{"compound": "Ta solute at the Σ9 (114)[1-10] STGB in fcc Ir", "system": "substitutional at Ir site, 3.19 solute atoms/nm²", "method": "r²SCAN", "remark": "a lower structure may exist", "minimum Ta-Ir internuclear distance [Å]": 2.67, "minimum Ta-Ta distance [Å]": 2.72, "q_Bader(Ta solute) [e]": 1.50, "expansion normal to the boundary relative to the clean boundary [Å]": 0.04}
{"compound": "germanium dangling bond with two Ge neighbors and one O neighbor, near the interface between Ge(001) and GeO2", "system": "0.9 Å into the Ge from interface 1, total charge 0, reaction: among the atoms of Ge-H + HCl, a step that breaks Ge-H and O-H and forms Ge-Cl and H-H", "method": "RPBE", "remark": "one path at one site in one model; a more direct path may be much lower; the products have a lower arrangement; not checked against measurements", "barrier height for the reverse reaction [eV]": 0.19}
{"compound": "aqueous conversion of [Sn(NH2OH)2(H2O)2]²⁺ (distorted seesaw, singlet, ligand bound by 2 O on N, protonated at amine N ×2) to [Sn(NH2OH)2(H2O)3]²⁺ (square pyramidal, singlet, ligand bound by 2 O on N, protonated at amine N ×2)", "system": "balanced by liquid water; ligand, in any protonation state: hydroxylamine", "method": "r2SCAN-D4/SMD//B3LYP-D4 with no outer waters", "remark": "not checked against measurements", "standard free energy change ΔG° at 25 °C [kJ mol⁻¹]": 1.7}
{"compound": "Bi3SbTe6", "space_group": "R-3m", "system": "Ge on Te's site, an ordered alloy, on the 6c site with 3 Bi neighbours at a mean 3.07 Å", "method": "r2SCAN+rVV10 with HSE06 band edges", "remark": "unreliable, as a larger cell changes the relaxation energy greatly; this method missed its lab check on levels", "lattice relaxation energy for hole capture by the +3 charge state [eV]": 0.18}